Simulation summary

At the HSE06 hybrid DFT level, zinc replacing lithium in Li2O (lithium oxide) (Pnma) (Wyck. 4c, x/a = 0.14, y/b = 0.25, z/c = 0.58) shows a (1-/1+) thermodynamic transition level above the valence band edge of 5.08 eV, a (1-/1+) thermodynamic transition level below the conduction band edge of 2.41 eV, a (2-/1-) thermodynamic transition level above the valence band edge of 5.71 eV, a (2-/1-) thermodynamic transition level below the conduction band edge of 1.78 eV, a (3-/2-) thermodynamic transition level above the valence band edge of 6.11 eV and a (3-/2-) thermodynamic transition level below the conduction band edge of 1.38 eV.

At the r2SCAN meta-GGA level, cubic Laves phase Co2Ta(111) (Ta termination above Co) shows a work function of 4.42 eV.